Calculated properties

formula  space group  functional  remark  bulk modulus B0 [GPa]  measured
Li₃AlGa₂O₆  #12  GGA-PBEsol  -  137  -
CaLaNi₂Si₄  #38  GGA-PBEsol  -  111  -
Hf₅Pd₃  #123  SevenNet-0 (machine-learned potential)  -  151  -
CdGaBiSe  #160  DFT-LDA  -  50  -
GaS (gallium(II) sulfide)  #58  PET-OMAD-S (machine-learned potential)  -  29  GaS (P63/mmc): bulk modulus 37 GPa
Sr₂ScSbO₆  #225  DFT-LDA  -  171  -
SrCa₂O₃  #164  DFT-LDA  -  119  -
Y2SbSe  P4/mmm  HSE06 hybrid DFT  -  72  -
PNO₂F₆  #12  rVV10  -  20  -
In₃ScAl₂Sb₆  #25  SevenNet-0 (machine-learned potential)  -  42  -
AgAl₃P₂Te₂  #115  GGA-PBEsol  -  66  -
Ba₈PdPtP₂  #12  GGA-PBEsol  -  14  -
RbVN₂  #227  PBEsol+SOC  -  111  -
K₂SeI₄  #139  GGA-PBEsol  -  10  -
NaBiSn2O6  R3  HSE03+SOC  -  130  -
K₂ThSnSe₃S  #6  PET-MAD-S 1.6+D3(BJ) (machine-learned potential)  -  36  -
MgCdSSe  #186  GGA-PBEsol  -  53  -
Ag₄Li₂InGa  #123  HSE06 hybrid DFT  -  67  -
HgZn3SeTe2S  Pm  PET-OMat-S (machine-learned potential)  -  46  -
Li2BaCaBi2  P-3m1  GGA-PBEsol  -  33  -
HfZrCN  #123  PET-OMAD-S (machine-learned potential)  -  237  -
Fr₄ZnAsP  #160  GGA-PBEsol  -  14  -
In₂AlGa₃As₄Sb₂  #8  GGA-PBEsol  -  56  -
MgCrTeO₆  #149  GGA-PBEsol  -  129  -
Ta₄C  #141  GGA-PBEsol  -  244  -
AgZr₂Al  #123  PET-OMAD-S (machine-learned potential)  -  101  -
Sr₃CaS₂O₂  #123  MACE-MPA-0 (machine-learned potential)  -  59  -
HfIrAgSn  #119  PET-OMAD-S (machine-learned potential)  doubtful: it relaxed to a cell whose proportions differ from the given one's by over 8%  164  -
BeMg3S4  P-43m  PET-OMat-S+D3(BJ) (machine-learned potential)  -  68  -
Ca₇LaZn₂  #38  SevenNet-0 (machine-learned potential)  -  21  -
Sr₂Y₂AgAuSe₆  #38  PET-OMAD-S (machine-learned potential)  -  49  -
LuAlCO  P63mc  PET-MAD-S 1.6 (machine-learned potential)  -  162  -